Simulation summary

We ran r2SCAN meta-GGA on a (11-24) slab of MnRhSn in P63/mmc and found that its electron work function is 4.4 eV.

We ran r2SCAN meta-GGA on a (10-17) slab of CuPdAl2O4 in R-3m and found that its electron work function is 5.0 eV.

We ran r2SCAN meta-GGA on a (10-10) slab of W2OsN in P63/mmc and found that its electron work function is 5.1 eV.

We ran r2SCAN meta-GGA on a (001) slab of Hf2Zr2CuHg in P4/mmm and found that its electron work function is 3.7 eV.

We ran r2SCAN meta-GGA on a (110) slab of Ta2NbRe2 in I4/mmm and found that its electron work function is 4.7 eV.

We ran r2SCAN meta-GGA on a (10-10) slab of W2ReC3 in P-62c and found that its electron work function is 4.9 eV.

When a (01-11) slab of Sn2As in P-3m1 is calculated with r2SCAN+rVV10, the electron work function is 4.2 eV.

We ran r2SCAN+D4 on a (0001) slab of Mo2Si2P5 in R3m and found that its electron work function is 4.7 eV.

When a (130) slab of Nb5Ni2B5 in Cmcm (non-spin-polarized) is calculated with r2SCAN meta-GGA, the electron work function is 4.4 eV.

When a (100) slab of Ge7Se in P2/m is calculated with r2SCAN meta-GGA, the electron work function is 4.7 eV.

When a (130) slab of CaSc3O5 in Cmcm is calculated with r2SCAN meta-GGA, the electron work function is 2.3 eV.

When a (11-23) slab of Si3B2C6 in R-3c is calculated with r2SCAN meta-GGA, the electron work function is 5.3 eV.

We ran r2SCAN meta-GGA on a (001) slab of Sc5Si2S3 in C2/m and found that its electron work function is 3.4 eV.

We ran DFT (PBEsol) on a (110) slab of Zr2N in P42/mnm and found that its electron work function is 3.4 eV.

When a (1-14) slab of Lu4Sc9Si2S11 in P-1 is calculated with r2SCAN meta-GGA, the electron work function is 2.9 eV.

We ran r2SCAN meta-GGA on a (210) slab of Sc2TcAl in Fm-3m and found that its electron work function is 3.5 eV.

We ran r2SCAN meta-GGA on the (110) surface of ScTaB4 in Pbam and found that its electron work function is 4.3 eV.

We ran r2SCAN meta-GGA on the (116) surface of HoPt7Ge2 in I4/mmm and found that its electron work function is 5.0 eV.

When a (101) slab of ScSbTe in P4/nmm is calculated with r2SCAN meta-GGA, the electron work function is 4.9 eV.

When a (100) slab of Cs2Au3 in Immm is calculated with r2SCAN+rVV10, the electron work function is 2.4 eV.

We ran DFT (PBEsol) on a (12-38) slab of TiWRe2 in R-3m and found that its electron work function is 4.2 eV.

We ran r2SCAN meta-GGA on the (120) surface of Ti2MoSi in Ama2 and found that its electron work function is 3.7 eV.

When a (221) slab of LiCu3 in Pm-3m is calculated with r2SCAN meta-GGA, the electron work function is 3.9 eV.

When the (312) surface of TlGeTe2 in I4/mcm is calculated with r2SCAN+rVV10, the electron work function is 4.3 eV.

We ran r2SCAN meta-GGA on a (203) slab of FeCoNi2 in P4/mmm and found that its electron work function is 4.7 eV.

When a (100) slab of Ba4SrO4 in I4/m is calculated with r2SCAN meta-GGA, the electron work function is 2.5 eV.

We ran r2SCAN meta-GGA on the (110) surface of Sr2TiTaO6 in Fm-3m and found that its electron work function is 2.7 eV.

We ran r2SCAN meta-GGA on a (114) slab of LuCuAl4 in I4/mmm and found that its electron work function is 4.1 eV.

When the (121) surface of W2C in Pbcn is calculated with r2SCAN meta-GGA, the electron work function is 4.8 eV. In the lab, W2C (phase not stated) shows a work function of 4.58 eV (thermionic emission).

We ran r2SCAN meta-GGA on the (001) surface of Ca2LaTi3N6 in Pmmn and found that its electron work function is 2.4 eV.

When a (221) slab of Re3Ni in Pm-3m (non-spin-polarized) is calculated with DFT (PBEsol), the electron work function is 4.9 eV.

When a (10-12) slab of YTaB4 in P6/mmm is calculated with r2SCAN meta-GGA, the electron work function is 3.7 eV.